Computed values

r²SCAN+U shifted to the HSE06 gap gives CoSb2O4 (space group P4_2/m) a refractive index at 589 nm (across c) of 2.20 and a refractive index at 589 nm (along c) of 2.25.